Crystal & Case & Theory & Remark & Stable charge with the Fermi level at the VBM of β-Ga₂O₃ [e] & Stable charge state at E_F = CBM of β-Ga₂O₃ [e] \\
\hline
V_O–H pair near the amorphous Al₂O₃/β-Ga₂O₃(-201) heterointerface & in the amorphous Al₂O₃, 0.7 Å away from interface 2 & HSE06 & one site in one model; shallow levels aren't counted; the passivant doesn't stay bonded at the defect; its depth differs with its charge & 3 & 1 \\
V_O–2F complex near the a-SiO₂/β-Ga₂O₃(-201) interface & 1.0 Å from interface 1 on the β-Ga₂O₃ side & r2SCAN & one site in one model; shallow levels aren't counted & 1 & 0.00 \\